DFT results

PBEsol ΔSCF on r2SCAN geometries run on zinc-blende indium phosphide (space group F-43m, cubic), silver substitutional on indium, charge -2, atom: P with 1 Ag at 2.47 Å and 3 In at 2.52 Å, 2.5 Å from the defect (remark: such values missed their lab check, which had only other elements; one k-point can split like atoms by about 0.3 eV) finished: P 2p core-level shift relative to the perfect crystal = -0.76 eV
HSE06 ΔSCF on r2SCAN geometries run on zinc-blende gallium phosphide (space group F-43m, cubic), tungsten substitutional on gallium, charge -1, atom: P with 1 W at 2.33 Å and 3 Ga at 2.36 Å, 2.3 Å from the defect (remark: such values missed their lab check, which had only other elements; one k-point can split like atoms by about 0.3 eV) finished: P 2p core-level shift relative to the perfect crystal = -0.54 eV